Simulation summary

compound & symmetry & system & theory & remark & result \\
\hline
3C-SiC & F-43m & Y_{Si}, charge -1, no free-carrier scattering & r2SCAN + T-matrix and Boltzmann transport & this method missed its lab check on dopants that give free carriers; the defect's scattering is probably a little low; may not be converged in the phonon mesh & critical defect concentration for a 10% drop in κ_L at 300 K 1.7e+18 per cm³; critical defect concentration for a 50% drop in κ_L at 300 K 5.2e+19 per cm³ \\
cubic SrTiO3 & Pm-3m & Ni on Ti's site & r2SCAN & - & nickel Bader net charge at a total defect charge of 0 1.57 e; nickel Bader net charge at a total defect charge of -2 1.33 e \\
amorphous phase of In-Ga-Zn-O with 2:2:1 cation stoichiometry & - & In atom (bonded to 5 O; 2.83 Å from the defect) at interstitial H (charge +1; as a hydroxyl; nearest metals Ga at 2.2 Å, Ga at 2.5 Å, Ga at 2.7 Å, In at 2.8 Å and Ga at 3.3 Å) & HSE06 on r2SCAN geometries & such values missed their lab check, which had only other elements; a learned potential made the glass & ¹¹⁵In C_Q 261 MHz \\
polar orthorhombic (Pca21) ZrO2 & - & (011) film at -1% biaxial strain & LDA & not checked against measurements & average low-frequency dielectric constant at constant strain 23.9; out-of-plane static dielectric constant at fixed strain 25.6; mean optical dielectric constant 5.51; static dielectric tensor component ε_11 at fixed strain, with 1 along the long axis a 20.6; static dielectric constant along b at fixed strain 26.2; polar-axis (c) static dielectric constant, strain-clamped 25.0 \\
HF-mediated B–N bond scission in the SiBN model cluster B(OH)2-NHSiH3 in water & - & 3 further explicit waters, etchant at 1 mol/L, associative path & r2SCAN-D4/SMD//B3LYP-D4 & this method missed its lab check; the change with temperature is unreliable & log10 of the per-bond transition state theory rate in s⁻¹ at 80 °C in 1 M etchant 1.7 \\
monoclinic HfO2 & - & (Sr_{Hf} + H_{i}) complex, net spin 1 μB at charge +2 and 0 μB at charge +1, in a metastable form at charge +1 & HSE06 & the host itself traps this carrier about as well & charge-state transition level (2+/+) referenced to the VBM 0.38 eV; charge-state transition level (2+/+) under the CBM 5.34 eV \\
bare ruthenium(0001) & - & reaction HfCp(NMe2)3 → C11H22HfN3* + H* (by C-H scission; HfCp(NMe2)3 = (cyclopentadienyl)tris(dimethylamido)hafnium) at a full inhibitor layer of N,N-dimethylaniline (bound by PhNMe2 → C8H10N* + ½ H2; 1.9 per nm²), 1.57 nm² cell & r2SCAN+rVV10 & - & Bader charge of the reacting Ru atom at the transition state 0.02 e; Bader charge of the reacting C atom at the transition state 0.47 e; Bader charge of the reacting H atom at the transition state -0.19 e \\
amorphous In-Ga-Zn oxide (In:Ga:Zn = 2:3:1) & - & Zn atom (neighbours O at 1.95, 2.11, 2.15, 2.26 and 2.38 Å; H at 1.76 Å; nearest metal Ga at 3.08 Å; 1.76 Å from the defect) at interstitial H (charge 0; as H on metal; nearest metals Zn at 1.8 Å, Ga at 2.6 Å, Ga at 2.7 Å, Ga at 2.9 Å and Zn at 3.1 Å) & HSE06 on r2SCAN geometries & a learned potential made the glass; this form is never the stable one in HSE06 & s contribution to the local spin moment in the PAW sphere 0.010 electrons; on-site p spin magnetisation within the PAW radius 0.021 electrons; d contribution to the atomic spin moment inside the PAW sphere 0.037 electrons \\